First-principles data

CaLaSe2 [P4/mmm]
functional: HSEsol
density of states within about 0.4 eV of the Fermi level: 0.282 states/eV per atom

Zn3Li3Cu8 [C2/m]
functional: DFT-r2SCAN
volume: 12.0 Å³ per atom

PdRb2I2Br4 [I4/mmm], Te_Br center, 1-in-16 replacement
functional: DFT-r2SCAN
remark: doubtful
substitution energy: 1.43 eV

ZnAg4Mg2Ba [R-3m]
functional: DFT-HSE06
theoretical band gap: 0.00 eV

TlNaS3 [Cm], As_S center (next to 2 S), 1-in-18 replacement
functional: optB88-vdW
theoretical gap between filled and empty levels: 0.288 eV

PdSc3O, (100) film, around 9 Å in thickness, indices relative to the ordered structure's axes, outermost Sc exchanged for In
functional: DFT-HSE06
density of states within about 0.2 eV of the Fermi level: 0.540 states/eV per atom

LiNa3C4N4 [Pm]
functional: PET-OMat-S+D3(BJ) (machine-learned potential)
remark: doubtful: it relaxed to a cell whose proportions differ from the given one's by over 8%
volume: 21.3 Å³ per atom

AuAgCs2Br2Cl4 [Fmmm]
functional: optB88-vdW
volume: 29.9 Å³ per atom

Ir3Sc3BGe2 [P31m], Ge_Ir^{0} center, calculated in a cell of 27 atoms
functional: DFT-r2SCAN
mean outward shift of the defect site's first shell of neighbours: 0.365 Å
largest shift of a host atom: 0.784 Å

Pd3AsSe [C2/m], (001) face, t_film = 6.4 Å
functional: HSE03
theoretical band gap: 0.00 eV

Sc2Se3 [P-3m1]
functional: SCAN+rVV10
theoretical band gap: 1.49 eV
experimental value: Sc2Se3 (Fddd): band gap = 2.13 eV

Sc2HfZr4Ti [P4/mmm], neutral Ti-on-Sc antisite (next to 4 Ti and 8 Zr), 32-atom cell, from the pure elements
functional: DFT-HSE06
remark: doubtful: it includes the strain energy of another functional's geometry
formation energy: -0.02 eV

Ga3AlNi10Mn2 [Amm2]
functional: DFT-PBEsol
theoretical band gap: 0.00 eV

NiZrGe [P4/nmm]
functional: DFT-PBEsol
lowest optical phonon at the zone centre (negative if imaginary): 112.2 cm⁻¹

Ni3Fe [P63/mmc], Mn substituting for Fe, 1 in 6
functional: HSE12
density of states within about 0.4 eV of the Fermi level: 0.173 states/eV per atom
spin polarisation near the Fermi level: 13.79 %
net spin moment of the cell: 35.69 μB
largest spin moment on one atom: 3.974 μB

HgCdSSe [Cm], Cd_Hg^{0} center (next to 3 S and 1 Se), calculated in a cell of 32 atoms
functional: BLYP
theoretical gap between filled and empty levels: 0.032 eV

Ga4AuCu3Sc4 [Pm]
functional: PET-MAD-S 1.6 (machine-learned potential)
formation energy: -0.62 eV per atom

SnGe3Si2N8 [R-3m], Ga_Si center, 1-in-4 replacement
functional: DFT-r2SCAN
net spin moment of the cell: 0.993 μB
largest spin moment on one atom: 0.123 μB

GaInSb2 [C222]
functional: DFT-PBEsol
density of states within about 0.4 eV of the Fermi level: 0.425 states/eV per atom

PbCa4Te5 [I4/mmm]
functional: DFT-r2SCAN
formation energy: -1.64 eV per atom

Mg2Pb2Se3Te [P1], (010) surface, 4.2 Å film
functional: DFT (LDA)
ionization energy: 5.38 eV

Nb3Zr3C2N4 [P4mm], Nb_Zr^{0} center (site 1 of 3), calculated in a cell of 48 atoms
functional: DFT-r2SCAN
density of states within about 0.4 eV of the Fermi level: 0.365 states/eV per atom

GaAg3Ba4 [Pmm2]
functional: vdW-DF-C09
density of states within about 0.4 eV of the Fermi level: 0.754 states/eV per atom

Cr2Mg2O7 [C2/m]
functional: DFT-PBEsol
shear modulus (Hill average): 52.15 GPa
Young's modulus (Hill average): 136.9 GPa
largest spin moment on one atom: 0.799 μB
Poisson's ratio (Hill average): 0.312
longitudinal speed of sound in a polycrystal: 7.485 km/s
transverse speed of sound in a polycrystal: 3.910 km/s